Simulation summary

| Crystal | Symmetry | System | Theory | Result |
|---|---|---|---|---|
| tetragonal Ge2SSe | P4/mmm, tetragonal | - | PBEsol | C44 32.99 GPa; ν (Hill average) 0.204; speed of sound (longitudinal, polycrystalline) 5.123 km/s; transverse sound velocity vt of the polycrystalline aggregate 3.125 km/s; Debye temperature from elastic wave velocities 376.6 K |
| rhombohedral GaO3Sc | R3c, rhombohedral | fixed ScAlO3 cell | MACE-MPA-0 (machine-learned potential) | C44 87.09 GPa; ν (Hill average) 0.347; speed of sound (longitudinal, polycrystalline) 8.161 km/s; transverse sound velocity vt of the polycrystalline aggregate 3.953 km/s; Debye temperature from elastic wave velocities 613.5 K |
| rhombohedral N7Sc5Y2 | R-3m, rhombohedral | - | PET-OMat-S (machine-learned potential) | C44 134.9 GPa; ν (Hill average) 0.197; speed of sound (longitudinal, polycrystalline) 8.711 km/s; transverse sound velocity vt of the polycrystalline aggregate 5.351 km/s; Debye temperature from elastic wave velocities 759.1 K |
| Al2PN | P-4m2 | - | PBE | C44 86.47 GPa |